Simulation summary

* methylated a-SiO2 representing SiOCH, with surface densities of 2.8 nm⁻² for Si-CH3 and 1.4 nm⁻² for OH, reaction O-H* + SiH3(NiPr2) → O-SiH2(NiPr2)* + H2 (SiH3(NiPr2) = (diisopropylamino)silane), 1.45 nm² surface unit cell, gas-phase pressure of 10 Pa: transition-state theory on r2SCAN+rVV10 (remark: this method missed its lab check on sticking probabilities; one patch of a glass that a learned potential made; the slab may have a lower form; with estimated vibrations) log10 of the net rate per site in s⁻¹, ignoring competing reactions (150 °C) -12.9, log10 of the net rate per site in s⁻¹, ignoring competing reactions (250 °C) -11.0, log10 of the net rate per site in s⁻¹, ignoring competing reactions (350 °C) -9.7, log10 of the net rate per site in s⁻¹, ignoring competing reactions (450 °C) -8.7